DFT results

| Crystal | System | Theory | Remark | Transition-state energy relative to that on the clean surface, both referenced to the gas phase [eV] |
|---|---|---|---|---|
| dissociation of adsorbed SiH2Cl2 into adsorbed SiH2Cl and Cl on CO-precovered Ni/Si-terminated NiSi(111) (8.6 CO/nm²) | in-plane cell area 1.16 nm² | rev-vdW-DF2 | this method missed its lab check on clean surfaces' barriers; the barrier may be too high, as the path starts above the reactants' lowest state; the layer rearranges into a higher form than its reference, and a lower one may exist; the clean surface's value is doubtful; it binds differently on the clean surface | 2.66 |
| reaction Ru(dmpd)2* → Ru(CH3C(CH)CHC(CH2)CH3)(dmpd)* + H* on Ru(10-15) precovered with 11.8 H per nm² | 1.69 nm² cell, dmpd: 2,4-dimethylpentadienyl | r²SCAN+rVV10//rev-vdW-DF2 | the same calculation in rev-vdW-DF2 missed its lab check on clean surfaces' barriers; it binds differently on the clean surface | 2.43 |